DFT results

YRhSb (110) (#216), film 4.6 angstroms in thickness by N12 => E$_{vac}$ − E$_{F}$ 3.07 eV
CuAl7 (Fm-3m), neutral Cu-on-Al antisite (next to 10 Al and 2 Cu), 64-atom cell by optB86b-vdW => density of states N(E) averaged over approximately E$_{F}$ ± 0.4 eV 0.381 states/eV per atom